Calculated properties

According to N12, La2GaTe (space group P4/mmm) has a V/N of 31.4 A^3/atom. At the PET-OMat-S+D3(BJ) (machine-learned potential) level, Sn2PtS6 (space group P-3m1) shows a stiffness matrix element C44 of 14.09 GPa and a Hill-averaged Poisson ratio of 0.240. According to PET-OMat-S (machine-learned potential), trigonal Ag<sub>2</sub>Cu<sub>3</sub>PdSn<sub>6</sub> (space group P3m1) (remark: without LO-TO splitting) has a highest Γ-point phonon frequency of 207 cm-1. According to GGA-PBEsol, rhombohedral BiMnO<sub>3</sub> (bismuth manganite) (space group R3) (remark: not the ground state) has a largest single-site spin moment (m<sub>max</sub>) of 4.054 μ_B. When BiMnO3 (monoclinic perovskite, C2) is measured, the ordered moment is 3.2 μB (for Mn, 20 K, neutron powder diffraction). According to r²SCAN, tetragonal Ca<sub>5</sub>Ga<sub>4</sub>Pb (space group P4/mmm) has a V/N of 25.4 A^3/atom. At the LC-ωPBE level, triclinic CdGa<sub>2</sub>S<sub>2</sub>Se<sub>2</sub> (space group P1) shows a min. optical phonon freq. at Γ (imag. as negative) of 77.22 cm-1. According to GGA-PBEsol, orthorhombic CoPt (space group Pmma) (pressurized to 20 GPa) has an electronic DOS in a window of about ±0.2 eV centered on the Fermi energy of 0.972 states/eV per atom, a mean Fermi velocity ⟨v<sub>F</sub>⟩ of 3.428 10⁵ m/s, a spin polarisation of the electronic states near the Fermi level of -53.52 %, an isotropic shear modulus μ (Hill approximation) of 118.0 GPa, a Young's modulus E in the Hill approximation of 318.0 GPa and a largest single-site spin moment (m<sub>max</sub>) of 1.827 μ_B. As measured, CoPt (CuAuI type, P4/mmm) at ambient pressure has an ordered moment of 1.6 μB (for Co, atomically ordered). As measured, CoPt (phase not stated) at ambient pressure has a Young's modulus of 196.13 GPa (tempered after quenching, partly ordered). According to rigid-ion Morse (force field), Al2Si2O7 (space group Fd-3m) (remark: without LO-TO splitting) has a highest Γ-point phonon frequency of 1078 cm-1.